{"compound": "LaRhO3", "space_group": "Pnma", "system": "(001) surface, 10.9 Å film", "method": "DFT-PBEsol", "surface energy [J/m²]": 1.4}
{"compound": "cubic barium chloride", "system": "(110) face, slab thickness = 7.7 Å", "method": "DFT-PBE", "surface energy [J/m²]": 0.3}
{"compound": "LaMg2O6Ta", "space_group": "R-3", "system": "(11-20) face, slab thickness = 5.6 Å", "method": "RPBE", "remark": "doubtful: it includes the strain energy of another functional's geometry", "surface energy [J/m²]": 0.8}
{"compound": "FeMnSe2", "space_group": "P-3m1", "system": "(11-20) face, slab thickness = 3.8 Å", "method": "DFT-PBE", "surface energy [J/m²]": 0.3}
{"compound": "S2Se2TeZn5", "space_group": "R3m", "system": "(11-20) face, slab thickness = 4.0 Å", "method": "DFT-PBE", "surface energy [J/m²]": 0.2}
{"compound": "AlAs3GaIn", "space_group": "Imm2", "system": "(010) face, slab thickness = 6.2 Å", "method": "r2SCAN+D3(BJ)", "surface energy [J/m²]": 0.9}
{"compound": "Al3AsP2", "space_group": "Imm2", "system": "(010) face, slab thickness = 11.8 Å", "method": "DFT-PBE", "surface energy [J/m²]": 0.9}
{"compound": "AlZr3", "space_group": "Pm-3m", "system": "(111) face, slab thickness = 5.0 Å", "method": "DFT-PBEsol", "surface energy [J/m²]": 1.9}
{"compound": "B2 cobalt aluminide", "system": "(110) face, slab thickness = 11.9 Å", "method": "WC", "remark": "doubtful: it includes the strain energy of another functional's geometry", "surface energy [J/m²]": 2.3}
{"compound": "PbSnSSe", "space_group": "R3m", "system": "(11-20) surface, 4.2 Å film", "method": "vdW-DF-cx", "remark": "doubtful: it includes the strain energy of another functional's geometry", "surface energy [J/m²]": 0.4}
{"compound": "Ga6P3Sb2As", "space_group": "C2", "system": "(100) surface, 6.1 Å film", "method": "DFT-PBE", "surface energy [J/m²]": 0.5}
{"compound": "LiPt", "space_group": "P-6m2", "system": "(11-20) face, slab thickness = 4.1 Å", "method": "DFT (LDA)", "surface energy [J/m²]": 2.1}
{"compound": "SnSiO4", "space_group": "P-421m", "system": "(100) surface, 8.9 Å film", "method": "DFT-PBEsol", "surface energy [J/m²]": 1.1}
{"compound": "AlBi2O6Ti", "space_group": "R-3", "system": "(11-20) face, slab thickness = 8.3 Å", "method": "MACE-MPA-0 (machine-learned potential)", "surface energy [J/m²]": 0.5}
{"compound": "B1 magnesium selenide", "system": "(110) face, slab thickness = 7.8 Å", "method": "PBEsol+D3", "surface energy [J/m²]": 1.0}
{"compound": "tantalum pentoxide", "space_group": "Pmmn", "system": "(010) face, slab thickness = 13.1 Å", "method": "DFT-PBEsol", "remark": "doubtful: it includes the strain energy of another functional's geometry", "surface energy [J/m²]": 0.9}
{"compound": "Ag3Ni", "space_group": "Pm-3m", "system": "(111) face, slab thickness = 6.8 Å", "method": "PET-OMAD-S (machine-learned potential)", "surface energy [J/m²]": 1.2}
{"compound": "beta-gallium oxide", "space_group": "C2/m", "system": "(001) face, slab thickness = 11.4 Å", "method": "SevenNet-l3i5 (machine-learned potential)", "surface energy [J/m²]": 1.0}
{"compound": "delafossite copper indium oxide", "space_group": "R-3m", "system": "(10-10) face, slab thickness = 3.9 Å", "method": "DFT-PBE", "surface energy [J/m²]": 1.2}
{"compound": "Fe2PdPt", "space_group": "P4/mmm", "system": "(110) face, slab thickness = 3.8 Å", "method": "EAM (force field)", "surface energy [J/m²]": 2.2}
{"compound": "CsLuS2", "space_group": "R-3m", "system": "(11-20) face, slab thickness = 6.0 Å", "method": "DFT-PBE", "surface energy [J/m²]": 0.5}
{"compound": "Cu2La", "space_group": "P6/mmm", "system": "(10-11) face, slab thickness = 5.3 Å", "method": "DFT-PBEsol", "surface energy [J/m²]": 0.9}
{"compound": "BSb", "space_group": "F-43m", "system": "(110) surface, 9.2 Å film", "method": "DFT (r2SCAN)", "surface energy [J/m²]": 1.3}
{"compound": "strontium hydride", "space_group": "Fm-3m", "system": "(110) face, slab thickness = 8.3 Å", "method": "WC", "surface energy [J/m²]": 0.5}